Simulation summary

When a CsCl-type HoRh(111) slab (outermost layer half a layer of Rh, subsurface Ho) is calculated with DFT (r2SCAN), the surface energy per unit area is 1.6 J m⁻².
When the (001) surface of SmSF [P4/nmm] (ending in S over Sm) is calculated with DFT (r2SCAN), the surface energy per unit area is 0.6 J m⁻².
We ran DFT (r2SCAN) on a Ba2Ta15O32(01-12) slab [R-3] (outermost layer 2 O, subsurface O) and found that its surface energy per unit area is 1.6 J m⁻².
When a BiIn2Te4(100) slab [P4/nnc] (outermost layer Te, subsurface Te and BiIn2) is calculated with r²SCAN+rVV10, the surface energy per unit area is 0.3 J m⁻².
When a C8H8Br2CoN2S2(10-1) slab [C2/c] (outermost layer Br, subsurface 2 H) is calculated with r²SCAN+rVV10, the surface energy per unit area is 0.1 J m⁻².
We ran DFT (r2SCAN) on an YMg2Ni9(10-11) slab [R-3m] (outermost layer half a layer of Y, subsurface Ni) and found that its surface energy per unit area is 2.0 J m⁻².
We ran DFT (r2SCAN) on a KBi2CuS4(130) slab [Cmc21] (outermost layer Cu, subsurface K) and found that its surface energy per unit area is 0.3 J m⁻².
We ran r²SCAN+rVV10 on an Ag2CdSnTe4(001) slab [I-42m] (outermost layer half a layer of Ag, subsurface 2 Te) and found that its surface energy per unit area is 0.3 J m⁻².